DFT results

With DFT (r2SCAN), we obtain for orthorhombic SrB2O4 (Pbcn) (at 300 K) a phonon frequency below which 50% of the heat is carried for a grain size of 100 nm of 213 1/cm.

With DFT (r2SCAN), we obtain for hexagonal Ba3Rh(CN)3 (P6_3/m) (at 300 K) a phonon frequency below which 50% of the heat is carried for a grain size of 100 nm of 51 1/cm.

With r²SCAN+U, we obtain for kieserite-type FeSO4·H2O (at 300 K) a phonon frequency below which 50% of the heat is carried for a grain size of 100 nm of 72 1/cm.

Calculations on GdCu3Fe4O12 (Im-3) (at 600 K) with r²SCAN+U yield a phonon frequency below which 50% of the heat is carried for a grain size of 100 nm of 97 1/cm and a phonon frequency below which 90% of the heat is carried for a grain size of 100 nm of 371 1/cm.

With r²SCAN+rVV10, we obtain for monoclinic CaSn5Te6 (C2/m) (at 300 K) a phonon frequency below which 50% of the heat is carried for a grain size of 100 nm of 47 1/cm and a phonon frequency below which 90% of the heat is carried for a grain size of 100 nm of 92 1/cm.

With DFT (r2SCAN), we obtain for orthorhombic Ga2Al2Sb2O9 (Pbam) (at 600 K) a phonon frequency below which 50% of the heat is carried for a grain size of 100 nm of 100 1/cm.

Calculations on MnPtSnO6 (P42nm) (at 300 K) with r²SCAN+U yield a phonon frequency below which 50% of the heat is carried for a grain size of 100 nm of 108 1/cm and a phonon frequency below which 90% of the heat is carried for a grain size of 100 nm of 223 1/cm.

Calculations on monoclinic CoP2O6 (C2/c) (at 300 K) with r²SCAN+U yield a phonon frequency below which 90% of the heat is carried for a grain size of 100 nm of 218 1/cm.

Calculations on triclinic Sm2Co(SO4)2(TeO3)2 (P-1) (at 300 K) with r²SCAN+U yield a phonon frequency below which 50% of the heat is carried for a grain size of 100 nm of 48 1/cm and a phonon frequency below which 90% of the heat is carried for a grain size of 100 nm of 189 1/cm.

With DFT (r2SCAN), we obtain for rhombohedral CsZr2(AsO4)3 (R-3c) (at 300 K) a phonon frequency below which 90% of the heat is carried for a grain size of 100 nm of 268 1/cm.

With DFT (r2SCAN), we obtain for cubic La3Ga5O12 (Ia-3d) (at 300 K) a phonon frequency below which 50% of the heat is carried for a grain size of 100 nm of 54 1/cm and a phonon frequency below which 90% of the heat is carried for a grain size of 100 nm of 163 1/cm.

With DFT (r2SCAN), we obtain for cubic Zn4B6O12Te (I-43m) (at 600 K) a phonon frequency below which 50% of the heat is carried for a grain size of 100 nm of 127 1/cm and a phonon frequency below which 90% of the heat is carried for a grain size of 100 nm of 663 1/cm.

Calculations on CaB4O6F2 (P-1) (at 300 K) with DFT (r2SCAN) yield a phonon frequency below which 50% of the heat is carried for a grain size of 100 nm of 113 1/cm.

Calculations on cubic Ag3Ge5P6 (I-43m) (at 300 K) with DFT (r2SCAN) yield a phonon frequency below which 50% of the heat is carried for a grain size of 100 nm of 63 1/cm and a phonon frequency below which 90% of the heat is carried for a grain size of 100 nm of 343 1/cm.

Calculations on cubic Ca3Ge3Mo2O12 (Ia-3d) (at 300 K) with r²SCAN+U yield a phonon frequency below which 50% of the heat is carried for a grain size of 100 nm of 83 1/cm and a phonon frequency below which 90% of the heat is carried for a grain size of 100 nm of 200 1/cm.

With DFT (r2SCAN), we obtain for triclinic AgH3C5O3S (P-1) (at 300 K) a phonon frequency below which 90% of the heat is carried for a grain size of 100 nm of 113 1/cm.

Calculations on trigonal Ca2Mg(CO3)3 (P31c) (at 300 K) with DFT (r2SCAN) yield a phonon frequency below which 90% of the heat is carried for a grain size of 100 nm of 211 1/cm.

Calculations on cubic CoZr6Cl15 (Im-3m) (at 300 K) with DFT (r2SCAN) yield a phonon frequency below which 50% of the heat is carried for a grain size of 100 nm of 37 1/cm and a phonon frequency below which 90% of the heat is carried for a grain size of 100 nm of 167 1/cm.

Calculations on hexagonal CaSO4 (P6_422) (at 300 K) with DFT (r2SCAN) yield a phonon frequency below which 50% of the heat is carried for a grain size of 100 nm of 72 1/cm.

Calculations on moganite-type AlPO4 (at 600 K) with DFT (r2SCAN) yield a phonon frequency below which 90% of the heat is carried for a grain size of 100 nm of 370 1/cm.